formula & symmetry & case & functional & remark & result & lab value \\
\hline
In$_2$Ga$_4$Se$_3$S$_3$ & - & sheet, uniaxially strained by +6% along a shortest lattice vector, transverse dimensions unchanged & DFT (PBE) & doubtful & hole mass (harmonic mean over directions) 3.780 m_e & - \\
monoclinic nickel tungstate & P2/c, No. 13 & - & DFT (r2SCAN) & doubtful & hole mass (harmonic mean over directions) 2.293 m_e & - \\
orthorhombic silicon carbide & Imm2, No. 44 & - & DFT (PBE) & doubtful: the gap is so narrow that the bands may be inverted & hole mass (harmonic mean over directions) 0.470 m_e & SiC (4H, P63mc): hole mass = 1 m_e (density-of-states) \\
In3AlO6 & R32 & - & DFT (PBEsol) & doubtful & hole mass (harmonic mean over directions) 3.266 m_e & - \\
orthorhombic WCrO$_6$ & Amm2, No. 38 & - & r²SCAN+rVV10 & - & hole mass (harmonic mean over directions) 1.477 m_e & - \\
BaPbSn2O6 & Amm2 & +1% biaxial strain in the (001) plane & DFT (PBEsol) & doubtful & hole mass (harmonic mean over directions) 1.438 m_e & - \\
rhombohedral ordered MgS$_{0.6}$Se$_{0.4}$ & R3m, No. 160 & - & DFT (r2SCAN) & - & hole mass (harmonic mean over directions) 0.794 m_e & - \\
trigonal AlNO$_4$ & P3$_1$21, No. 152 & - & DFT (PBEsol) & doubtful & hole mass (harmonic mean over directions) 5.735 m_e & - \\
AlGa3N4 & Pmm2 & - & PBE+D3(BJ) & doubtful & hole mass (harmonic mean over directions) 1.508 m_e & - \\
monoclinic ordered AlP$_{0.8}$As$_{0.2}$ & Cm, No. 8 & - & DFT (PBEsol) & - & hole mass (harmonic mean over directions) 0.361 m_e & - \\
trigonal Hf$_2$ZrO$_6$ & P$\bar{3}$m1, No. 164 & under 15 GPa pressure & DFT (r2SCAN) & - & hole mass (harmonic mean over directions) 0.702 m_e & - \\
hexagonal ordered InSe$_{0.5}$S$_{0.5}$ & P$\bar{6}$m2, No. 187 & +1% (0001) biaxial strain & vdW-DF-C09 & doubtful: the gap is so narrow that the bands may be inverted & hole mass (harmonic mean over directions) 0.094 m_e & - \\
orthorhombic InAl$_2$N$_3$ & Cmc2$_1$, No. 36 & uniaxial strain ∥ [001]: +0.75% & DFT (PBEsol) & doubtful & hole mass (harmonic mean over directions) 0.672 m_e & - \\
α-silicon nitride & - & +1.5% (0001) biaxial strain & DFT (PBE) & doubtful & hole mass (harmonic mean over directions) 1.348 m_e; energy relative to the unstrained cell 6.831 meV/atom & - \\
InAlO3 & P63/mmc & +2% biaxial strain in the (10-10) plane, other dimensions held & DFT (r2SCAN) & doubtful & hole mass (harmonic mean over directions) 1.513 m_e & - \\
K2SbNbO6 & Pmm2 & -3% biaxial strain in the (100) plane & RPBE & doubtful & hole mass (harmonic mean over directions) 1.191 m_e & - \\
rhombohedral ordered Rb$_{0.5}$Li$_{0.5}$Ta$_{0.5}$Nb$_{0.5}$O$_3$ & R3, No. 146 & at the lattice parameters of KLiTaNbO$_6$ & DFT (LDA) & doubtful & hole mass (harmonic mean over directions) 2.064 m_e & - \\
tetragonal lanthanum niobate & P$\bar{4}$m2, No. 115 & - & DFT (PBE) & - & hole mass (harmonic mean over directions) 6.217 m_e & - \\
monoclinic Li$_2$Nb$_4$O$_{11}$ & C2/m, No. 12 & - & rev-vdW-DF2 & doubtful & hole mass (harmonic mean over directions) 2.505 m_e & - \\
rhombohedral Li$_8$HfO$_6$ & R$\bar{3}$, No. 148 & at the lattice parameters of Li$_8$CeO$_6$ & mBJ & - & hole mass (harmonic mean over directions) 2.872 m_e & - \\
rhombohedral ordered Sc$_{0.5}$In$_{0.5}$N & R$\bar{3}$m, No. 166 & - & DFT (LDA) & - & hole mass (harmonic mean over directions) 0.398 m_e & - \\
trigonal ordered In$_{0.5}$Al$_{0.5}$N & P3m1, No. 156 & - & optB86b-vdW & - & hole mass (harmonic mean over directions) 0.403 m_e & - \\
monoclinic InCu$_7$O$_4$ & C2/m, No. 12 & uniaxial strain ∥ [001]: -0.5% & DFT (PBE) & - & hole mass (harmonic mean over directions) 1.446 m_e; energy relative to the unstrained cell 0.027 meV/atom; uniaxial stress, positive in tension -0.104 GPa & - \\
orthorhombic GeSi$_2$O$_6$ & C222, No. 21 & uniaxial strain ∥ [100]: +0.5% & GLLB-SC & doubtful & hole mass (harmonic mean over directions) 3.534 m_e & - \\